Calculated properties

Within r2SCAN, an O atom (bonded to 2 In, 1 Ga and 1 Zn; 2.99 Å from the defect) at an O vacancy (charge +2; the missing O was bonded to 2 In and 2 Ga; nearest metals Ga at 2.0 Å, Ga at 2.3 Å, In at 2.5 Å, In at 2.5 Å and Ga at 3.0 Å) in InGaZnO₄ quenched into the amorphous state at 3 K ps⁻¹ (remark: not checked against measurements; a learned potential made the glass; without the cell's charged background, about 0.2 eV higher per unit of positive charge; with the core hole its sign may differ) is found to have an initial-state chemical shift of the O 1s binding energy from its mean in the defect-free film of 0.08 eV and an initial-state O 1s core-level shift (CLS) from the same atom's binding energy in the pristine structure of 0.07 eV.